Calculated properties

isolated MgO(110) slab of 10 cation planes built from the B1 (Fm-3m) phase, (2×2) surface cell, 2 extra O in peroxide form per face per 50 Å² by r²SCAN+rVV10 (remark: not checked against measurements) -> surface energy (mean of both faces, relative to the crystal and free O2 at 0 K) 2.44 J/m², energy relative to the bulk rock salt (Fm-3m) phase and free O2 at 0 K 378.3 meV per cation, adsorption energy per O atom as peroxide, relative to the bare film and O<sub>2</sub> (negative if favorable) -0.400 eV, magnitude of the vacuum potential step across the slab 0.00 eV, ΔIP vs. bare film (bulk VBM reference, mean of both surfaces) 0.21 eV
gaseous Ir(O2CH), name: (formato)iridium by binary-encounter-Bethe (BEB) theory on Hartree-Fock orbitals with an ωB97M-V threshold (remark: not checked against measurements; Hartree-Fock's electronic state may differ from DFT's; a ground state's spin is unsure) -> total electron-impact ionization cross section at 70 eV 10.8 Å², total electron-impact ionization cross section at 100 eV 10.8 Å², total electron-impact ionization cross section at 200 eV 9.01 Å², total electron-impact ionization cross section at 500 eV 5.54 Å², total electron-impact ionization cross section at 1000 eV 3.42 Å²
the gas-phase reaction [In(NEt2)3]2 → 2 In(NEt2)3 by ωB97M(2)//PBE0-D3(BJ) (remark: not checked against measurements) -> enthalpy of dissociation at 298 K 185.5 kJ mol⁻¹
dissociation of ZrH<sub>4</sub> into ZrH<sub>3</sub> and H in the gas phase by CCSD(T)//ωB97X-D3(BJ) (remark: not checked against measurements) -> BDE(0 K) 3.08 eV
4H-silicon carbide, Si-site Ba (BaSi), polytype 4H, cubic (k) Si site, charge state -2, N<sub>def</sub> = 1E20 cm^-3, direction-averaged, carrier scattering of phonons omitted by r²SCAN + T-matrix and Boltzmann transport (remark: this method missed its lab check on dopants that give free carriers) -> LTC at 300 K with the defect modelled solely by its mass difference ΔM 160 W m-1 K-1
a-HfO<sub>2</sub> with a surface OH coverage of 6.7 per nm², reaction [C6H6N]* + HfCp2Cl2 → Cl* + [C6H6N]Hf(C5H5)2Cl (HfCp2Cl2 = dichlorobis(cyclopentadienyl)hafnium) at a full inhibitor layer of aniline (bound by aniline + OH* → C6H6N* + H2O; 4.2 per nm²), less one molecule per cell,, 1.19 nm² surface unit cell, gas-phase pressure of 10 Pa by transition-state theory on rev-vdW-DF2//r²SCAN+rVV10 (remark: not checked against measurements; from a constrained structure, not a true saddle; one patch of a glass that a learned potential made; with estimated vibrations) -> log10 of the site-normalised net rate (s⁻¹) at 150 °C, parallel reactions not considered -16.9, log10 of the site-normalised net rate (s⁻¹) at 250 °C, parallel reactions not considered -13.8, log10 of the site-normalised net rate (s⁻¹) at 350 °C, parallel reactions not considered -11.6
two-atom system of uncharged Ar and As in free space, lowest-lying state found, unrestricted orbitals by scalar-relativistic r²SCAN -> net number of unpaired spins at a separation of 1.1 Å 1, net number of unpaired spins at a separation of 1.2 Å 1, net number of unpaired spins at a separation of 1.3 Å 1, net number of unpaired spins at a separation of 1.4 Å 1, net number of unpaired spins at a separation of 1.5 Å 1, net number of unpaired spins at a separation of 1.6 Å 1
Mo(110) with 3.6×10¹⁴ cm⁻² I adsorbed on the terrace, etch step *MoI2 + *I → MoI3(g) (the Mo is an adatom, and takes I from the terrace), 1.12 nm² surface cell by rev-vdW-DF2//r²SCAN+rVV10 (remark: not checked against measurements; another form of the site takes a further ligand with no barrier) -> ΔE<sub>rxn</sub> before desorption of the products -0.01 eV
elementary step SiClOH* → SiOH* + Cl* on Si-terminated MoSi<sub>2</sub>(10-11) (hexagonal phase) by optB88-vdW//rev-vdW-DF2 (remark: not checked against measurements) -> ΔE<sub>rxn</sub> (species adsorbed separately) -0.28 eV
amorphous Al2O3 with 7.2 OH per nm², reaction MoCl5 → MoCl4* + Cl* at a full inhibitor layer of phenol (bound by phenol + OH* → C6H5O* + H2O; 3.6 per nm²), less one molecule per cell,, 1.11 nm² cell by rev-vdW-DF2//r²SCAN+rVV10 (remark: not checked against measurements; one patch of a glass that a learned potential made; the slab has a lower form) -> ΔE<sub>r</sub> for forming the adsorbed products from the non-interacting reactants -0.23 eV
the transition state of the gas-phase reaction Hf(CH3)2Cp2 + cyclo[OSiH2OSiH2OSiH2] → Hf(OSiH2OSiH2OSiH2CH3)(CH3)Cp2, singlet path; second reactant: a molecular model of a siloxane ring of three Si; surface modeled: silica by ωB97X-D3(BJ) -> absolute value of the imaginary frequency 101 1/cm, sum of Hirshfeld atomic charges Σq over the fragment from reactant 1 0.14 e
Ta2Si (I4/mcm), randomly placed Si atoms on Ta sites, 6.2 per 100 lattice sites, or 9% of the Ta sites, atoms at rest, averaged over directions by r²SCAN + Kubo-Greenwood on PBEsol geometries (remark: not checked against measurements; spin-orbit coupling, which is left out, would probably raise it) -> ρ<sub>res</sub> 119 uOhm cm, specific residual resistivity of the defects ρ<sub>0</sub>/c 19 μΩ cm per % of sites
amorphous Si<sub>2</sub>N<sub>2</sub>O with surface coverages of 1.7 nm⁻² for NH<sub>2</sub>, 3.4 nm⁻² for OH and 3.4 nm⁻² for NH, GeH4 adsorbed, 1.18 nm² supercell by transition-state theory on ωB97M-V//r²SCAN+rVV10 (remark: not checked against measurements; one patch of a glass that a learned potential made; the slab has a lower form) -> Arrhenius activation energy E<sub>a</sub>,des for desorption of the intact molecule, T = 250 °C 0.22 eV, base-10 logarithm of the rate constant for desorption of the intact molecule in s⁻¹ at 150 °C 11.6, base-10 logarithm of the rate constant for desorption of the intact molecule in s⁻¹ at 250 °C 12.1, base-10 logarithm of the rate constant for desorption of the intact molecule in s⁻¹ at 350 °C 12.4, base-10 logarithm of the rate constant for desorption of the intact molecule in s⁻¹ at 450 °C 12.6
clean (010)-oriented NiSi surface (Pnma convention, b shorter than a and c), C atom (in C8H13Pt; bonded to 3 H and C) of reacted Pt(MeCp)Me3 (split into C8H13Pt (on Si) and CH3 (on Si)), surface concentration Γ = 0.89 nm⁻² by PBEsol ΔSCF on r²SCAN+rVV10 geometries (remark: not checked against measurements; the thin slab distorts; the surface is metastable, as it has a lower form; other products may be lower; the hole is probably overscreened in this small cell; a charge-transfer final state, so the main line may lie higher) -> core-level C 1s binding-energy shift (relative to C bonded to 3 H and C in gaseous Pt(MeCp)Me3, after adding the adsorbate-free surface's work function) -0.29 eV
perovskite SrTiO<sub>3</sub>/BaTiO<sub>3</sub> (001) superlattice, 1 and 1 cation planes in turn, stress-free, space group Cm, pseudocubic axes a ≤ b, single domain at 0 K and fixed strain by GGA-PBEsol (remark: the same calculation in r2SCAN+rVV10 missed its lab check; functionals disagree over twofold along one direction; the cell is polar, so this may be a frozen ferroelectric's response; omits the quantum motion that keeps real SrTiO3 non-polar) -> average total (electronic + ionic) dielectric constant 113, static ε<sub>r</sub> normal to the layers 129, static dielectric constant along a 105, static dielectric constant along b 105, static permittivity parallel to the c axis 129
polar orthorhombic (Pca21) ZrO2 with Ce on 6.25% of the cation sites, (111) film at -3% biaxial strain, one quasi-random Zr30Ce2O64 cell, uniform polarization reversal with the polar and spacer layers swapping roles by r²SCAN+rVV10 (remark: not checked against measurements) -> energy difference between the reversed and initial states at fixed dopant positions 0.0 meV per formula unit, half the switched polarization along c 54.6 μC/cm², projection of the spontaneous electric polarisation onto the film normal 33.0 μC/cm²
Cu (111), bare, (cyclopentadienyl)tris(dimethylamido)hafnium adsorbed on a full inhibitor layer of butylphosphonic acid (bound by BuPO3H2 → PC4H10O3* + ½ H2; 5.4 per nm²), less one molecule per cell,, 1.48 nm² supercell by rev-vdW-DF2//r²SCAN+rVV10 (remark: not checked against measurements; the reference layer relaxed to a lower form) -> energy change on adsorption of the intact molecule (negative if bound) -0.49 eV
AlCpCl2 adsorbed on Al/Ni-terminated NiAl(110) by rev-vdW-DF2 -> ΔZPVE on adsorption -0.02 eV, net charge of the adsorbed species by Bader analysis -0.25 e, Δφ on adsorption at 0.94 nm² per adsorbate -0.17 eV, highest unscaled harmonic adsorbate frequency ω<sub>max</sub> 3134 1/cm
W (110), bare, reaction Mo(NMe2)4 → Mo(NMe2)3* + NMe2* (Mo(NMe2)4 = tetrakis(dimethylamido)molybdenum) at a full inhibitor layer of aniline (bound by aniline → C6H6N* + ½ H2; 2.0 per nm²), less one molecule per cell,, 1.48 nm² surface unit cell, gas-phase pressure of 10 Pa by transition-state theory on optB88-vdW//r²SCAN+rVV10 (remark: not checked against measurements; with estimated vibrations) -> log10 of the site-normalised net rate (s⁻¹) at 150 °C, parallel reactions not considered 4.2, log10 of the site-normalised net rate (s⁻¹) at 250 °C, parallel reactions not considered 4.1, log10 of the site-normalised net rate (s⁻¹) at 350 °C, parallel reactions not considered 4.1
elementary step cyclo[CH(SiI)CHCHCHCH]_ads → Cp_ads + SiI_ads at the silicon-terminated CoSi<sub>2</sub>(111) surface by optB88-vdW//rev-vdW-DF2 (remark: the same calculation in rev-vdW-DF2 missed its lab check) -> activation energy from the adsorbed reactant 0.51 eV
amorphous Si3N4 with 4.3 NH2 and 4.3 NH per nm², reaction [C11H19O2]* + RuO4 → [C11H19O2]O2RuO2* at a full inhibitor layer of 2,2,6,6-tetramethyl-3,5-heptanedione (enol) (bound by Hthd + NH2* → C11H19O2* + NH3; 1.7 per nm²), 1.16 nm² cell by r²SCAN+rVV10 (remark: not checked against measurements; its edge-sharing tetrahedra may be unusually reactive; its electronic state is in doubt; one patch of a glass that a learned potential made; the slab has a lower form) -> activation energy from the adsorbed state 1.00 eV
cleavage of chlorine from surface-bound SiBrCl<sub>2</sub>, with SiBrCl and Cl both staying adsorbed, on NbSi<sub>2</sub>(10-12) terminated by silicon by RPBE//rev-vdW-DF2 -> activation energy from the adsorbed reactant 0.27 eV
amorphous indium zinc oxide with an atomic In:Zn ratio of 1:5, O atom (bonded to 4 Zn; to 1 In and 3 Zn without the defect; 3.79 Å from the defect) at an O vacancy (charge 0; the missing O was bonded to 3 In and 2 Zn; nearest metals In at 1.5 Å, Zn at 2.2 Å, Zn at 2.3 Å, In at 2.6 Å and In at 2.6 Å) by HSE06 on r²SCAN geometries (remark: such values missed their lab check; a learned potential made the glass) -> nuclear quadrupole coupling constant C_Q of ¹⁷O 1.84 MHz
abstraction AlF<sub>3</sub>(g) + SiCl<sub>3</sub>(g) → AlF<sub>2</sub>(g) + SiCl<sub>3</sub>F(g) by ωB97X-D3(BJ) -> entropy of the doublet transition state relative to the separated reactants at 298 K and 1 bar -161.4 J/(mol K), zero-point energy correction to the activation enthalpy from separated reactants (doublet pathway) 2.2 kJ mol⁻¹